Calculated properties

We ran r2SCAN meta-GGA on tetragonal ZnRh4Ti5 (space group P4/mmm, tetragonal) and found that its Im ε_inter at ħω = 3 eV is 18 and its Im ε_inter at ħω = 5 eV is 12.

When orthorhombic Bi2CaTeO8 (space group Cmmm, orthorhombic) is calculated with r2SCAN meta-GGA, the Im ε_inter at ħω = 3 eV is 2.8 and the Im ε_inter at ħω = 5 eV is 3.4.

When triclinic Pt2Rh2Mo3 (space group P-1, triclinic) is calculated with r2SCAN meta-GGA, the Im ε_inter at ħω = 3 eV is 29 and the Im ε_inter at ħω = 5 eV is 9.2.

We ran r2SCAN meta-GGA on TaNiIr (space group Cmcm) and found that its Im ε_inter at ħω = 0.5 eV is 79, its Im ε_inter at ħω = 0.75 eV is 48, its Im ε_inter at ħω = 1 eV is 37, its Im ε_inter at ħω = 1.25 eV is 28, its Im ε_inter at ħω = 1.5 eV is 25 and its Im ε_inter at ħω = 2 eV is 21.

We ran r2SCAN meta-GGA on A15 vanadium-gallium and found that its Im ε_inter at ħω = 3 eV is 20 and its Im ε_inter at ħω = 5 eV is 10.

We ran r2SCAN meta-GGA on BaCuSn2 (space group Cmcm) and found that its Im ε_inter at ħω = 3 eV is 19 and its Im ε_inter at ħω = 5 eV is 6.2.

We ran r2SCAN meta-GGA on trigonal Sn2TaTi3C2 (space group P3m1, trigonal) and found that its Im ε_inter at ħω = 0.5 eV is 38, its Im ε_inter at ħω = 0.75 eV is 44, its Im ε_inter at ħω = 1 eV is 33, its Im ε_inter at ħω = 1.25 eV is 21, its Im ε_inter at ħω = 1.5 eV is 17 and its Im ε_inter at ħω = 2 eV is 14.

We ran r2SCAN meta-GGA on Sr3Pd3Sn (space group Cmcm) and found that its Im ε_inter at ħω = 3 eV is 6.9 and its Im ε_inter at ħω = 5 eV is 3.7.

We ran r2SCAN meta-GGA on tetragonal AuCa5Si2 (space group I4/mcm, tetragonal) and found that its Im ε_inter at ħω = 0.5 eV is 34, its Im ε_inter at ħω = 0.75 eV is 24, its Im ε_inter at ħω = 1 eV is 15, its Im ε_inter at ħω = 1.25 eV is 15, its Im ε_inter at ħω = 1.5 eV is 15 and its Im ε_inter at ħω = 2 eV is 12.

We ran r2SCAN meta-GGA on ScMgNiZn (space group F-43m) and found that its Im ε_inter at ħω = 0.5 eV is 103, its Im ε_inter at ħω = 0.75 eV is 50, its Im ε_inter at ħω = 1 eV is 19, its Im ε_inter at ħω = 1.25 eV is 10, its Im ε_inter at ħω = 1.5 eV is 8.8 and its Im ε_inter at ħω = 2 eV is 9.6.

When tetragonal AlMo2B2 (space group P4/mbm, tetragonal) is calculated with r2SCAN meta-GGA, the Im ε_inter at ħω = 0.5 eV is 15, the Im ε_inter at ħω = 0.75 eV is 12, the Im ε_inter at ħω = 1 eV is 11, the Im ε_inter at ħω = 1.25 eV is 9.7, the Im ε_inter at ħω = 1.5 eV is 7.4 and the Im ε_inter at ħω = 2 eV is 15.

When tetragonal ordered Zr3In0.75Al0.25 (space group P4/mmm, tetragonal) is calculated with r2SCAN meta-GGA, the Im ε_inter at ħω = 3 eV is 15 and the Im ε_inter at ħω = 5 eV is 5.1.

When orthorhombic Pd2Y2Ge3 (space group Cmcm, orthorhombic) is calculated with r2SCAN meta-GGA, the Im ε_inter at ħω = 3 eV is 16 and the Im ε_inter at ħω = 5 eV is 8.4.

When monoclinic SnPd2Sr2 (space group C2/c, monoclinic) is calculated with r2SCAN meta-GGA, the Im ε_inter at ħω = 3 eV is 7.2 and the Im ε_inter at ħω = 5 eV is 4.7.

When orthorhombic Zn3La (space group Cmcm, orthorhombic) is calculated with r2SCAN meta-GGA, the Im ε_inter at ħω = 3 eV is 9.9 and the Im ε_inter at ħω = 5 eV is 6.0.

We ran r2SCAN meta-GGA on orthorhombic AlY3Ge3 (space group Cmcm, orthorhombic) and found that its Im ε_inter at ħω = 0.5 eV is 36, its Im ε_inter at ħω = 0.75 eV is 18, its Im ε_inter at ħω = 1 eV is 16, its Im ε_inter at ħω = 1.25 eV is 18, its Im ε_inter at ħω = 1.5 eV is 21 and its Im ε_inter at ħω = 2 eV is 19.